DFT results

We ran r2SCAN on In3GaSe3 in No. 58 and found that its E_f is -0.6 eV atom⁻¹.

We ran r2SCAN on MgSi2C2 in No. 166 and found that its magnetization M is 0.0 Bohr magnetons per atom.

When Ta2VWSe6 in No. 182 is calculated with r2SCAN, the calculated density is 8.83 g/cc, the E_hull (compound itself excluded from the hull) is 45 meV atom⁻¹ and the cohesive energy is 5.22 eV atom⁻¹.

We ran HSE06 on CaC2-type BaO2 and found that its calculated min. direct gap is 3.82 eV.